Computed values

When a defect pair of substitutional Ga and substitutional In (Ga_Si–In_Si) in silicon-I (most favourable atomic arrangement for each defect charge) is calculated with DD-r2SCAN (remark: the pair may not be bound), the lowest principal value of the elastic dipole (positive if it expands the crystal) (charge -2, Fermi level at the valence band top) is 8.2 eV, the middle principal value of the elastic dipole (positive if it expands the crystal) (charge -2, Fermi level at the valence band top) is 8.8 eV and the highest principal value of the elastic dipole (positive if it expands the crystal) (charge -2, Fermi level at the valence band top) is 8.8 eV.

When a defect pair of a substitutional Hf impurity at the Al site and a vacancy on the Al sublattice (Hf_Al–V_Al) in wurtzite aluminum nitride (most favourable atomic arrangement for each defect charge) is calculated with r²SCAN (remark: not checked against measurements), the lowest principal value of the elastic dipole (positive if it expands the crystal) (charge 0) is 3.2 eV, the middle principal value of the elastic dipole (positive if it expands the crystal) (charge 0) is 18.0 eV and the highest principal value of the elastic dipole (positive if it expands the crystal) (charge 0) is 18.2 eV.

When a substitutional Ni impurity at the Ti site (Ni_Ti) in anatase titanium dioxide [I4_1/amd] (most favourable atomic arrangement for each defect charge) is calculated with HSE06 (remark: the supercell may bias an open shell's anisotropy; not checked against measurements), the lowest principal value of the elastic dipole (positive if it expands the crystal) (charge -1, Fermi level at the valence band top) is -5.0 eV, the middle principal value of the elastic dipole (positive if it expands the crystal) (charge -1, Fermi level at the valence band top) is 2.0 eV and the highest principal value of the elastic dipole (positive if it expands the crystal) (charge -1, Fermi level at the valence band top) is 2.0 eV.

We ran PBEsol on interstitial C in diamond-cubic Ge [Fd-3m] (in the lowest form on its migration path) (remark: the same calculation in r2SCAN missed its lab check) and found that its lowest principal value of the elastic dipole (positive if it expands the crystal) (charge 0) is -3.4 eV, its middle principal value of the elastic dipole (positive if it expands the crystal) (charge 0) is 7.4 eV and its highest principal value of the elastic dipole (positive if it expands the crystal) (charge 0) is 13.7 eV.

When H at an interstitial site (H_i) in cuprite cuprous oxide (in the lowest-energy configuration along its migration path) is calculated with r²SCAN (remark: not checked against measurements), the lowest principal value of the elastic dipole (positive if it expands the crystal) (charge +1, Fermi level at the valence band top) is 0.3 eV, the middle principal value of the elastic dipole (positive if it expands the crystal) (charge +1, Fermi level at the valence band top) is 0.3 eV and the highest principal value of the elastic dipole (positive if it expands the crystal) (charge +1, Fermi level at the valence band top) is 1.6 eV.

We ran RPBE on a substitutional Sb impurity at the Ti site (Sb_Ti) in C54 titanium disilicide (remark: not checked against measurements) and found that its lowest principal value of the elastic dipole (positive if it expands the crystal) is 6.7 eV, its middle principal value of the elastic dipole (positive if it expands the crystal) is 10.6 eV and its highest principal value of the elastic dipole (positive if it expands the crystal) is 20.8 eV.

We ran r²SCAN on a defect pair of a vacancy on the As sublattice and H at an interstitial site (V_As–H_i) in B3 aluminum arsenide (most favourable atomic arrangement for each defect charge) (remark: not checked against measurements) and found that its lowest principal value of the elastic dipole (positive if it expands the crystal) (charge 0) is -12.8 eV, its middle principal value of the elastic dipole (positive if it expands the crystal) (charge 0) is -11.0 eV and its highest principal value of the elastic dipole (positive if it expands the crystal) (charge 0) is 0.3 eV.

We ran DD-r2SCAN on a defect pair of an O self-interstitial and an O self-interstitial (O_i–O_i) in α-alumina [R-3c] (most favourable atomic arrangement for each defect charge) (remark: the supercell may bias an open shell's anisotropy; not checked against measurements) and found that its lowest principal value of the elastic dipole (positive if it expands the crystal) (charge +2, Fermi level at the valence band top) is 30.1 eV, its middle principal value of the elastic dipole (positive if it expands the crystal) (charge +2, Fermi level at the valence band top) is 36.7 eV and its highest principal value of the elastic dipole (positive if it expands the crystal) (charge +2, Fermi level at the valence band top) is 50.1 eV.

We ran DD-r2SCAN on a substitutional Pd impurity at the Si site (Pd_Si) in β-silicon nitride (most favourable atomic arrangement for each defect charge) (remark: the supercell may bias an open shell's anisotropy; not checked against measurements) and found that its lowest principal value of the elastic dipole (positive if it expands the crystal) (charge -2, Fermi level at the valence band top) is 14.5 eV, its middle principal value of the elastic dipole (positive if it expands the crystal) (charge -2, Fermi level at the valence band top) is 23.6 eV and its highest principal value of the elastic dipole (positive if it expands the crystal) (charge -2, Fermi level at the valence band top) is 31.2 eV.

When O on C's site next to O on C's site in 3C-SiC [F-43m] (in its lowest form at each charge) is calculated with DD-r2SCAN (remark: not checked against measurements), the lowest principal value of the elastic dipole (positive if it expands the crystal) (charge +2, Fermi level at the valence band top) is -17.6 eV, the middle principal value of the elastic dipole (positive if it expands the crystal) (charge +2, Fermi level at the valence band top) is -6.0 eV and the highest principal value of the elastic dipole (positive if it expands the crystal) (charge +2, Fermi level at the valence band top) is 27.7 eV.

When C on O's site next to N on O's site in monoclinic HfO2 [P21/c] (in its lowest form at each charge) is calculated with DD-r2SCAN (remark: the supercell may bias an open shell's anisotropy; not checked against measurements), the lowest principal value of the elastic dipole (positive if it expands the crystal) (charge +2, Fermi level at the valence band top) is -0.4 eV, the middle principal value of the elastic dipole (positive if it expands the crystal) (charge +2, Fermi level at the valence band top) is 1.5 eV and the highest principal value of the elastic dipole (positive if it expands the crystal) (charge +2, Fermi level at the valence band top) is 7.2 eV.

When Si at an interstitial site (Si_i) in rutile germanium dioxide (in the lowest-energy configuration along its migration path) is calculated with r²SCAN (remark: not checked against measurements), the lowest principal value of the elastic dipole (positive if it expands the crystal) (charge +4, Fermi level at the valence band top) is 21.3 eV, the middle principal value of the elastic dipole (positive if it expands the crystal) (charge +4, Fermi level at the valence band top) is 27.1 eV and the highest principal value of the elastic dipole (positive if it expands the crystal) (charge +4, Fermi level at the valence band top) is 39.2 eV.